Calculated properties

VNi5 in Cmmm
functional: PET-OMat-S (machine-learned potential)
lowest optical phonon frequency at Γ (imaginary shown as negative): 174.4 cm⁻¹

CaLaAg2 in Fm-3m
functional: PET-OMAD-S (machine-learned potential)
ΔH_f: -0.29 eV atom⁻¹